MoP in P-6m2, free-standing 0.65 nm thick (11-20) film, 4 atomic layers, with 5.6 F atoms/nm² adsorbed in an ordered layer on the top face / r²SCAN (remark: not checked against measurements) / surface binding energy per adsorbed F atom with respect to ½ F2 (negative if favourable, not ZPE-corrected) -4.19 eV